| Crystal | Space group | System | Method | Remark | ²⁹Si isotropic hyperfine coupling constant [MHz] | Anisotropic ²⁹Si hyperfine constant b (A∥ = a + 2b) [MHz] |
|---|---|---|---|---|---|---|
| diamond cubic Si | Fd-3m | B on Si's site next to In on Si's site, charge -1, spin 1/2, about C3v symmetry, nucleus: Si with 1 B at 2.04 Å and 3 Si at 2.39 Å, 2.04 Å from the atom with the most spin, mean of 3 alike | r2SCAN on HSE06 geometries | the isotropic part lacks core polarization | 12.3 | -0.95 |